Calculated properties

We ran DFT (r2SCAN) on cubic LuOs2 [#227] and found that its total magnetic moment per atom is 0.00 Bohr magnetons per atom.